DFT results

Within r2SCAN meta-GGA, Li3Ti3Ir3SnSi2 [Imm2] is found to have a lowest optical phonon at the zone centre (negative if imaginary) of 99.26 cm⁻¹.
Al2Ga3AsSb4 [R3m, rhombohedral] (ε_[0001] = -2.4%, uniaxial) was studied in PET-MAD-S 1.6 (machine-learned potential), where its lowest optical phonon at the zone centre (negative if imaginary) equals 32.64 cm⁻¹.